Simulation summary

Pt4SnSi [R-3m] | r2SCAN | 5d-projected electron count per Pt site in the occupied bands: 9.0 | occupied Pt 5d band center relative to the Fermi level: -3.68 eV | 5s-projected electron count per Sn site in the occupied bands: 1.5 | occupied Sn 5s band center relative to the Fermi level: -8.16 eV | 5p-projected electron count per Sn site in the occupied bands: 2.7 | occupied Sn 5p band center relative to the Fermi level: -4.04 eV
Ge3(BF4)F5 [#14] | r²SCAN+rVV10 | 4s-projected electron count per Ge site in the occupied bands: 1.7 | mean energy of the filled germanium 4s states measured from the valence band edge: -3.48 eV | 4p-projected electron count per Ge site in the occupied bands: 0.9 | mean energy of the filled germanium 4p states measured from the valence band edge: -3.42 eV | 2p-projected electron count per B site in the occupied bands: 0.8 | mean energy of the filled boron 2p states measured from the valence band edge: -5.80 eV